DFT results

α-cristobalite SiO2(101) with 4.9 single silanols per nm², band of the Si-O stretch of OH bonded to Si (2 modes per cell) at the reacting site after the step O-HfCl3* + NH3 → O-HfCl2(NH2)* + HCl (earlier: HfCl4 binds at O-H and loses Cl as HCl), 1.6 nm² cell by GGA-PBEsol (remark: not checked against measurements; another conformer than in r2SCAN+rVV10; the product may have lower forms) → infrared intensity (per cell, field normal to the surface) 36 km/mol